First-principles data

[rev-vdW-DF2] Rh(Me-amd)(CO)2 adsorbed on Rh(111) precovered with 7.6 CO per nm², 1.57 nm² cell, Me-amd: N,N'-dimethylacetamidinate: Rh–N bond length in the adsorbate = 2.03 Å, Rh–O bond length in the adsorbate = 2.10 Å, d_max(C-O) within the adsorbate = 1.24 Å